* bare Cu(111) surface relative to amorphous SiO₂ with 4.1 OH nm⁻², initial uptake of trichloro(cyclopentadienyl)hafnium after the inhibitor (dimethylamino)trimethylsilane (100 Pa; a layer with a one-molecule gap in each cell wherever it stays), partial pressure of the precursor: 10 Pa: transition-state theory on rev-vdW-DF2//r²SCAN+rVV10 (no better than guessing on published processes) (remark: this method missed its lab check on sticking probabilities; first steps on ideal surfaces, not a film's selectivity; one patch of a glass that a learned potential made; the limits are for a further step that takes 1 s or no time; the slab has a lower form; this approach missed its lab check on selectivity; uptake on SiO2 may be too high) lower limit of log10 of the uptake rate on Cu(111) over that on SiO2 (150 °C) -2.4, lower limit of log10 of the uptake rate on Cu(111) over that on SiO2 (250 °C) -4.2, upper limit of log10 of the uptake rate on Cu(111) over that on SiO2 (150 °C) 7.1, upper limit of log10 of the uptake rate on Cu(111) over that on SiO2 (250 °C) 6.3